Calculated properties

Calculations on Hf<sub>4</sub>NiIr<sub>3</sub> (Amm2) with r2SCAN meta-GGA yield a formation energy per atom of -0.9 eV per atom.